Calculated properties

Within r2SCAN meta-GGA, Sc6Co5Ni (space group Cmmm) is found to have a 3d orbital population per Sc atom (occupied states) of 2.0, a DOS-weighted average of E − EF over occupied Sc 3d states of -1.75 eV, a 3d orbital population per Co atom (occupied states) of 7.9, a DOS-weighted average of E − EF over occupied Co 3d states of -1.68 eV, a 3d orbital population per Ni atom (occupied states) of 8.8 and a DOS-weighted average of E − EF over occupied Ni 3d states of -2.16 eV. Within r2SCAN meta-GGA, tetragonal Nb5Mo4Mn (space group P4/mmm) is found to have an average Bader volume per Nb atom of 15.3 Å3, an average Bader volume per Mo atom of 18.2 Å3 and an average Bader volume per Mn atom of 15.2 Å3.